First-principles data

SiOCH, modeled as methylated amorphous SiO2 with 2.8 Si-CH3 and 1.4 OH per nm², reaction Ru(acac)2(CO)2 → Ru(acac)2(CO)* + CO (Ru(acac)2(CO)2 = bis(acetylacetonato)dicarbonylruthenium), 1.45 nm² cell, gas at 10 Pa
functional: transition-state theory on optB88-vdW//r2SCAN+rVV10
remark: r2SCAN+rVV10 missed its lab check on sticking probabilities; one patch of a glass that a learned potential made; the slab may have a lower form; with estimated vibrations
log10 of the net rate per site in s⁻¹, ignoring competing reactions (150 °C): -8.6
log10 of the net rate per site in s⁻¹, ignoring competing reactions (250 °C): -7.5
log10 of the net rate per site in s⁻¹, ignoring competing reactions (350 °C): -6.8
log10 of the net rate per site in s⁻¹, ignoring competing reactions (450 °C): -6.3